[r2SCAN] Pd2PtCo3O6 (palladium platinum cobalt oxide) in C2/m (remark: doubtful: it includes the strain energy of another functional's geometry): energy of mixing from PdCoO2 and PtCoO2 in the R-3m structure = 2.177 meV/atom